DFT results

DFT (r2SCAN) gives Sc5TiNi6 (Immm) an unscreened Drude plasma frequency ħω_p of 5.04 eV, a lowest unscreened intraband plasma energy over electric-field directions of 4.46 eV, a first (lowest) plasmon energy of 13.64 eV, a plasmonic FOM (−Re ε/Im ε) at 633 nm of 0.01, a solar absorptivity of the opaque material of 42 % and a luminous transmittance T_lum for a 10 nm thin film of 43 %.
DFT (r2SCAN) gives Zr2NiN (Cmcm) an unscreened Drude plasma frequency ħω_p of 4.50 eV, a lowest unscreened intraband plasma energy over electric-field directions of 2.08 eV, a first (lowest) plasmon energy of 15.53 eV, a plasmonic FOM (−Re ε/Im ε) at 633 nm of 0.15, a solar absorptivity of the opaque material of 41 % and a luminous transmittance T_lum for a 10 nm thin film of 27 %.
DFT (r2SCAN) gives TiSn (Pnma) an unscreened Drude plasma frequency ħω_p of 1.80 eV, a lowest unscreened intraband plasma energy over electric-field directions of 1.68 eV, a first (lowest) plasmon energy of 15.77 eV, a solar absorptivity of the opaque material of 49 %, a luminous transmittance T_lum for a 10 nm thin film of 34 % and a width of the hyperbolic frequency range of 0.00 eV.
DFT (r2SCAN) gives BaSrBiMgO6 (F-43m) an unscreened Drude plasma frequency ħω_p of 1.53 eV, a first (lowest) plasmon energy of 1.32 eV, an optical transparency window width ΔE above the plasmon of 1.94 eV, a solar absorptivity of the opaque material of 80 %, a luminous transmittance T_lum for a 10 nm thin film of 97 % and an average interband contribution to Im(ε) in the 800–2500 nm range of 2.6.
DFT (r2SCAN) gives Y3Mg3CuAg2 (P-62m) an unscreened Drude plasma frequency ħω_p of 3.84 eV, a lowest unscreened intraband plasma energy over electric-field directions of 3.23 eV, a first (lowest) plasmon energy of 11.59 eV, a plasmonic FOM (−Re ε/Im ε) at 633 nm of 0.76, a solar absorptivity of the opaque material of 33 % and a luminous transmittance T_lum for a 10 nm thin film of 33 %.
DFT (r2SCAN) gives Mg3In3Sn2 (Pmmm) an unscreened Drude plasma frequency ħω_p of 7.91 eV, a lowest unscreened intraband plasma energy over electric-field directions of 7.35 eV, a first (lowest) plasmon energy of 11.98 eV, a plasmonic FOM (−Re ε/Im ε) at 633 nm of 1.1, a solar absorptivity of the opaque material of 17 % and a luminous transmittance T_lum for a 10 nm thin film of 14 %.
DFT (r2SCAN) gives Pt2Cu3 (R-3m) an unscreened Drude plasma frequency ħω_p of 7.02 eV, a lowest unscreened intraband plasma energy over electric-field directions of 5.32 eV, a plasmonic FOM (−Re ε/Im ε) at 633 nm of 0.97, a solar absorptivity of the opaque material of 27 %, a luminous transmittance T_lum for a 10 nm thin film of 28 % and a width of the hyperbolic frequency range of 0.00 eV.
r²SCAN+rVV10 gives La3As2Te (P-3m1) an unscreened Drude plasma frequency ħω_p of 3.05 eV, a lowest unscreened intraband plasma energy over electric-field directions of 2.05 eV, a first (lowest) plasmon energy of 1.16 eV, an optical transparency window width ΔE above the plasmon of 0.59 eV, a solar absorptivity of the opaque material of 66 % and a luminous transmittance T_lum for a 10 nm thin film of 52 %.
DFT (r2SCAN) gives Sr3CaNi (Pm-3m) an unscreened Drude plasma frequency ħω_p of 3.01 eV, a first (lowest) plasmon energy of 5.25 eV, a plasmonic FOM (−Re ε/Im ε) at 633 nm of 1.0, a solar absorptivity of the opaque material of 35 %, a luminous transmittance T_lum for a 10 nm thin film of 47 % and an average interband contribution to Im(ε) in the 800–2500 nm range of 29.
DFT (r2SCAN) predicts that BaCa2LaRu (P4/mmm) has an unscreened Drude plasma frequency ħω_p of 2.58 eV, a lowest unscreened intraband plasma energy over electric-field directions of 2.25 eV, a first (lowest) plasmon energy of 10.60 eV, a plasmonic FOM (−Re ε/Im ε) at 633 nm of 0.19, a solar absorptivity of the opaque material of 45 % and a luminous transmittance T_lum for a 10 nm thin film of 34 %.
DFT (r2SCAN) gives MgRhCu2 (F-43m) an unscreened Drude plasma frequency ħω_p of 5.30 eV, a first (lowest) plasmon energy of 13.52 eV, a plasmonic FOM (−Re ε/Im ε) at 633 nm of 0.47, a solar absorptivity of the opaque material of 37 %, a luminous transmittance T_lum for a 10 nm thin film of 29 % and an average interband contribution to Im(ε) in the 800–2500 nm range of 31.
DFT (r2SCAN) gives Y5NbN6 (C2/m) an unscreened Drude plasma frequency ħω_p of 4.36 eV, a lowest unscreened intraband plasma energy over electric-field directions of 4.26 eV, a first (lowest) plasmon energy of 13.51 eV, a solar absorptivity of the opaque material of 56 %, a luminous transmittance T_lum for a 10 nm thin film of 80 % and a width of the hyperbolic frequency range of 0.00 eV.